Simulation summary

KAsS2 in Cc; Boltzmann equation in r2SCAN+rVV10; coherence fraction κ_C/(κ_P + κ_C) at 300 K in vdW-corrected r2SCAN 20 %; ratio of largest to smallest principal lattice thermal conductivity at 300 K from the phonon Boltzmann equation at the r²SCAN level 1.76; r2SCAN BTE phonon thermal conductivity κ_ph in the direction of poorest heat conduction at 300 K 0.67 W m⁻¹ K⁻¹; mean phonon Γ/ω (r2SCAN+vdW, 300 K) 3.6 %; Tr(κ_L)/3 at 300 K from DFT (r2SCAN) and the Boltzmann transport equation 0.86 W m⁻¹ K⁻¹
ZrSnO4 in Cmmm; DFT (PBEsol); ΔE_f -2.58 eV per atom
PdGeO4 in Cmmm; r2SCAN meta-GGA; net spin moment 0.00 μ_B/atom
Tb2BeAl2B7 in Amm2; r2SCAN meta-GGA; mass density 5.97 g/cm3; energy above the convex hull of competing phases 54 meV atom⁻¹; DOS at E_F 0.15 per eV per atom
Ir6Sn5Bi in P-6; r2SCAN meta-GGA; calculated bandgap 0.00 eV
AgBi3 (10-11) surface in R-3m; r2SCAN+rVV10; work function Φ 4.13 eV
VCoB in P-62m; DFT (PBEsol); modulus of rigidity 156 GPa; tensile modulus 398 GPa
PdGa2 in Fm-3m; r2SCAN meta-GGA; V/N 17.3 Å³/atom
As2TeO8 in P21/c; HSE06, with r2SCAN's spin-orbit correction; calculated photodiode E_g 3.42 eV
BaB4O7 in R32; r2SCAN with the gap of HSE06, with independent particles; maximum principal long-wavelength index of refraction 1.63; effective single-oscillator energy 13.7 eV
ZnAlNOF6 in Pnma; r2SCAN+rVV10; B_0 35 GPa
Li4Ag2PoTe2 in P-3m1; Meep, on r2SCAN+D4 with the gap of HSE06; extinction ratio of the wire grid at 248 nm 44.8 dB; wire-grid polarizer transmittance at 248 nm 36 %